1. triclinic C2H8ClN5O (space group P-1), -1.5% axial strain in the [001] direction: HSE06+D3(BJ) (remark: doubtful) conduction-band effective mass 4.42 m0
2. Cs3NbO8 (space group I-42m), on the lattice of Rb3NbO8: HSE06 conduction-band effective mass 1.67 m0